Computed values

According to HSE06+SOC, a Mg0.5Zn0.5Se/Ge heterostructure (substrate: Ge(110)) (remark: this method failed a lab check: barrier for electrons) has an E_c(Ge) - E_c(Mg0.5Zn0.5Se) of -0.216 eV.
At the HSE06+SOC level, a GaN/In0.1875Al0.0625Ga0.75N heterostructure (substrate: ZnO(0001)) shows an E_c(In0.1875Al0.0625Ga0.75N) - E_c(GaN) of -0.350 eV, a calculated band gap E_g of GaN of 3.036 eV and a calculated band gap E_g of In0.1875Al0.0625Ga0.75N of 2.619 eV.
According to HSE06+SOC, an AlAs/Ge heterostructure (substrate: Ge(110)) (remark: this method failed a lab check: barrier for electrons) has an E_c(Ge) - E_c(AlAs) of 0.007 eV. Experiment gives the interface of Ge with AlAs a conduction band offset of 0.55 eV (AlAs's edge is the higher, 300 K).
At the HSE06+SOC level, a ZnTe0.4375Se0.5625/MgSe heterostructure (substrate: InP(001)) shows an E_c(MgSe) - E_c(ZnTe0.4375Se0.5625) of 0.215 eV, an E_v(ZnTe0.4375Se0.5625) - E_v(MgSe) of 1.424 eV, a calculated band gap E_g of ZnTe0.4375Se0.5625 of 1.885 eV and a calculated band gap E_g of MgSe of 3.524 eV.
According to HSE06+SOC, In0.1875Al0.5Ga0.3125As0.4375Sb0.5625/InAs on InAs(001) has an E_c(InAs) - E_c(In0.1875Al0.5Ga0.3125As0.4375Sb0.5625) of -1.000 eV, an E_v(In0.1875Al0.5Ga0.3125As0.4375Sb0.5625) - E_v(InAs) of 0.244 eV, a calculated band gap E_g of In0.1875Al0.5Ga0.3125As0.4375Sb0.5625 of 1.056 eV and a calculated band gap E_g of InAs of 0.300 eV.
At the a dielectric-dependent hybrid+SOC level, a Ba0.5Sr0.5Zr0.75Sn0.25O3/LaInO3 heterostructure (substrate: PrScO3(001)) (remark: this method failed a lab check: barrier for electrons) shows an E_c(LaInO3) - E_c(Ba0.5Sr0.5Zr0.75Sn0.25O3) of -0.448 eV.
According to HSE06+SOC, a Ge0.9375Si0.0625/Ge0.8125Si0.1875 heterostructure (substrate: Ge0.9375Si0.0625(001)) has an E_c(Ge0.8125Si0.1875) - E_c(Ge0.9375Si0.0625) of -0.003 eV, an E_v(Ge0.9375Si0.0625) - E_v(Ge0.8125Si0.1875) of 0.079 eV, a calculated band gap E_g of Ge0.9375Si0.0625 of 0.783 eV and a calculated band gap E_g of Ge0.8125Si0.1875 of 0.859 eV.
According to a dielectric-dependent hybrid+SOC, a La0.5Y0.5Al0.5Ga0.5O3/AgNbO3 heterostructure (substrate: LSAT(001)) (remark: this method failed a lab check: barrier for electrons) has an E_c(AgNbO3) - E_c(La0.5Y0.5Al0.5Ga0.5O3) of -3.787 eV.
According to a dielectric-dependent hybrid+SOC, a La0.5Y0.5Al0.75In0.25O3/Y0.5La0.5GaO3 heterostructure (substrate: LSAT(001)) (remark: this method failed a lab check: barrier for electrons) has an E_c(Y0.5La0.5GaO3) - E_c(La0.5Y0.5Al0.75In0.25O3) of -1.031 eV.
According to HSE06+SOC, a Ga0.5625Al0.4375Sb/Al0.125In0.875As heterostructure (substrate: GaSb(001)) has an E_c(Al0.125In0.875As) - E_c(Ga0.5625Al0.4375Sb) of -1.101 eV, an E_v(Ga0.5625Al0.4375Sb) - E_v(Al0.125In0.875As) of 0.430 eV, a calculated band gap E_g of Ga0.5625Al0.4375Sb of 1.120 eV and a calculated band gap E_g of Al0.125In0.875As of 0.448 eV.
According to HSE06+SOC, an In0.5Al0.125Ga0.375As0.8125P0.1875/Hg0.1875Zn0.4375Cd0.375S0.4375Se0.375Te0.1875 heterostructure (substrate: InP(110)) (remark: this method failed a lab check: barrier for electrons) has an E_c(Hg0.1875Zn0.4375Cd0.375S0.4375Se0.375Te0.1875) - E_c(In0.5Al0.125Ga0.375As0.8125P0.1875) of -0.045 eV.
According to HSE06+SOC, a Hg0.3125Cd0.6875S0.125Te0.875/InSb heterostructure (substrate: InSb(110)) (remark: this method failed a lab check: barrier for electrons) has an E_c(InSb) - E_c(Hg0.3125Cd0.6875S0.125Te0.875) of 0.083 eV.
At the HSE06+SOC level, a Mg0.5625Zn0.4375Se/MgSe0.625S0.375 heterostructure (substrate: InP(001)) shows an E_c(MgSe0.625S0.375) - E_c(Mg0.5625Zn0.4375Se) of 0.293 eV, an E_v(Mg0.5625Zn0.4375Se) - E_v(MgSe0.625S0.375) of 0.550 eV, a calculated band gap E_g of Mg0.5625Zn0.4375Se of 2.843 eV and a calculated band gap E_g of MgSe0.625S0.375 of 3.686 eV.
At the HSE06+SOC level, an AlN/Ga0.25Al0.75N heterostructure (substrate: AlN(10−10)) shows an E_c(Ga0.25Al0.75N) - E_c(AlN) of -0.400 eV, a calculated band gap E_g of AlN of 5.635 eV and a calculated band gap E_g of Ga0.25Al0.75N of 4.989 eV.
At the a dielectric-dependent hybrid+SOC level, a KNbO3/K0.5Ag0.5Nb0.25Sb0.75O3 heterostructure (substrate: K0.5Ag0.5Nb0.25Sb0.75O3(001)) (remark: this method failed a lab check: barrier for electrons) shows an E_c(K0.5Ag0.5Nb0.25Sb0.75O3) - E_c(KNbO3) of 0.012 eV.
According to HSE06+SOC, a Zn0.5Cd0.5Se0.9375Te0.0625/Zn0.8125Mg0.1875S0.25Te0.75 heterostructure (substrate: InP(001)) has an E_c(Zn0.8125Mg0.1875S0.25Te0.75) - E_c(Zn0.5Cd0.5Se0.9375Te0.0625) of 0.784 eV, an E_v(Zn0.5Cd0.5Se0.9375Te0.0625) - E_v(Zn0.8125Mg0.1875S0.25Te0.75) of -0.518 eV, a calculated band gap E_g of Zn0.5Cd0.5Se0.9375Te0.0625 of 1.641 eV and a calculated band gap E_g of Zn0.8125Mg0.1875S0.25Te0.75 of 1.907 eV.
At the HSE06+SOC level, a GaP/AlP0.625As0.375 heterostructure (substrate: GaP(001)) shows an E_c(AlP0.625As0.375) - E_c(GaP) of -0.585 eV, an E_v(GaP) - E_v(AlP0.625As0.375) of 0.271 eV, a calculated band gap E_g of GaP of 2.218 eV and a calculated band gap E_g of AlP0.625As0.375 of 1.904 eV.
According to HSE06+SOC, a Ge0.25Si0.75/Si heterostructure (substrate: Ge0.25Si0.75(110)) has an E_c(Si) - E_c(Ge0.25Si0.75) of -0.135 eV, an E_v(Ge0.25Si0.75) - E_v(Si) of 0.152 eV, a calculated band gap E_g of Ge0.25Si0.75 of 1.035 eV and a calculated band gap E_g of Si of 1.052 eV. Experiment gives the interface of Si with Si0.75Ge0.25 a conduction band offset of 0 eV (in size, film, strained, on unstrained Si (y = 0), error 60 meV, in situ x-ray photoemission) and a valence band offset of 180 meV (Si0.75Ge0.25's edge is the higher, film, strained, on unstrained Si (y = 0), error 60 meV, in situ x-ray photoemission).
According to HSE06+SOC, an InP/Cd0.875Mg0.125S0.8125Se0.1875 heterostructure (substrate: InP(110)) (remark: this method failed a lab check: barrier for electrons) has an E_c(Cd0.875Mg0.125S0.8125Se0.1875) - E_c(InP) of -0.123 eV.
At the HSE06+SOC level, InP0.5Sb0.5/InAs on InAs(001) shows an E_c(InAs) - E_c(InP0.5Sb0.5) of -0.496 eV, an E_v(InP0.5Sb0.5) - E_v(InAs) of 0.318 eV, a calculated band gap E_g of InP0.5Sb0.5 of 0.478 eV and a calculated band gap E_g of InAs of 0.300 eV.
At the HSE06+SOC level, a Ge0.25Si0.75/Ge0.78125Si0.21875 heterostructure (substrate: Si0.25Ge0.75(001)) shows an E_c(Ge0.78125Si0.21875) - E_c(Ge0.25Si0.75) of 0.541 eV, an E_v(Ge0.25Si0.75) - E_v(Ge0.78125Si0.21875) of -0.306 eV, a calculated band gap E_g of Ge0.25Si0.75 of 0.704 eV and a calculated band gap E_g of Ge0.78125Si0.21875 of 0.938 eV.
According to a dielectric-dependent hybrid+SOC, a β-Ga1.75Al0.25O3/β-In0.25Al0.75GaO3 heterostructure (substrate: β-In0.25Al0.75GaO3(−201)) has an E_c(β-In0.25Al0.75GaO3) - E_c(β-Ga1.75Al0.25O3) of 0.375 eV, a calculated band gap E_g of β-Ga1.75Al0.25O3 of 5.228 eV and a calculated band gap E_g of β-In0.25Al0.75GaO3 of 5.516 eV.
At the a dielectric-dependent hybrid+SOC level, a LaScO3/YScO3 heterostructure (substrate: SrSnO3(001)) (remark: this method failed a lab check: barrier for electrons) shows an E_c(YScO3) - E_c(LaScO3) of 0.237 eV.
At the HSE06+SOC level, an InP/Cd0.3125Mg0.6875S0.125Se0.875 heterostructure (substrate: InP(110)) (remark: this method failed a lab check: barrier for electrons) shows an E_c(Cd0.3125Mg0.6875S0.125Se0.875) - E_c(InP) of 0.342 eV.
According to HSE06+SOC, a Ga0.3125In0.6875As/Al0.1875In0.8125P heterostructure (substrate: InP(001)) has an E_c(Al0.1875In0.8125P) - E_c(Ga0.3125In0.6875As) of 0.659 eV, an E_v(Ga0.3125In0.6875As) - E_v(Al0.1875In0.8125P) of 0.539 eV, a calculated band gap E_g of Ga0.3125In0.6875As of 0.477 eV and a calculated band gap E_g of Al0.1875In0.8125P of 1.676 eV.
At the HSE06+SOC level, an In0.125Al0.875As0.6875P0.3125/Ga0.75In0.25As heterostructure (substrate: AlP0.625Sb0.375(001)) shows an E_c(Ga0.75In0.25As) - E_c(In0.125Al0.875As0.6875P0.3125) of -0.371 eV, an E_v(In0.125Al0.875As0.6875P0.3125) - E_v(Ga0.75In0.25As) of -0.596 eV, a calculated band gap E_g of In0.125Al0.875As0.6875P0.3125 of 1.870 eV and a calculated band gap E_g of Ga0.75In0.25As of 0.904 eV.
According to HSE06+SOC, an InP0.875As0.125/Ga0.125In0.875As heterostructure (substrate: InP(001)) has an E_c(Ga0.125In0.875As) - E_c(InP0.875As0.125) of -0.402 eV, an E_v(InP0.875As0.125) - E_v(Ga0.125In0.875As) of -0.463 eV, a calculated band gap E_g of InP0.875As0.125 of 1.234 eV and a calculated band gap E_g of Ga0.125In0.875As of 0.369 eV.
At the HSE06+SOC level, a GaSb0.625As0.375/Al0.5625In0.4375As heterostructure (substrate: GaSb0.625As0.375(001)) shows an E_c(Al0.5625In0.4375As) - E_c(GaSb0.625As0.375) of 0.087 eV, an E_v(GaSb0.625As0.375) - E_v(Al0.5625In0.4375As) of 0.724 eV, a calculated band gap E_g of GaSb0.625As0.375 of 0.616 eV and a calculated band gap E_g of Al0.5625In0.4375As of 1.427 eV.
At the HSE06+SOC level, a Cd0.375Zn0.625Te/Hg0.125Mg0.875Se0.4375Te0.5625 heterostructure (substrate: GaSb(001)) shows an E_c(Hg0.125Mg0.875Se0.4375Te0.5625) - E_c(Cd0.375Zn0.625Te) of -0.075 eV, an E_v(Cd0.375Zn0.625Te) - E_v(Hg0.125Mg0.875Se0.4375Te0.5625) of 0.748 eV, a calculated band gap E_g of Cd0.375Zn0.625Te of 1.615 eV and a calculated band gap E_g of Hg0.125Mg0.875Se0.4375Te0.5625 of 2.288 eV.
According to HSE06+SOC, a Zn0.8125Mg0.1875S0.3125Se0.6875/In0.3125Ga0.6875P0.9375Sb0.0625 heterostructure (substrate: Ge(110)) (remark: this method failed a lab check: barrier for electrons) has an E_c(In0.3125Ga0.6875P0.9375Sb0.0625) - E_c(Zn0.8125Mg0.1875S0.3125Se0.6875) of 0.028 eV.
At the HSE06+SOC level, a Ga0.9375Al0.0625As/GaP0.125As0.875 heterostructure (substrate: GaAs(001)) shows an E_c(GaP0.125As0.875) - E_c(Ga0.9375Al0.0625As) of 0.030 eV, an E_v(Ga0.9375Al0.0625As) - E_v(GaP0.125As0.875) of -0.003 eV, a calculated band gap E_g of Ga0.9375Al0.0625As of 1.373 eV and a calculated band gap E_g of GaP0.125As0.875 of 1.401 eV.
At the HSE06+SOC level, an AlP0.375As0.625/Al0.8125In0.1875P heterostructure (substrate: AlAs(001)) shows an E_c(Al0.8125In0.1875P) - E_c(AlP0.375As0.625) of -0.075 eV, an E_v(AlP0.375As0.625) - E_v(Al0.8125In0.1875P) of 0.177 eV, a calculated band gap E_g of AlP0.375As0.625 of 1.911 eV and a calculated band gap E_g of Al0.8125In0.1875P of 2.013 eV.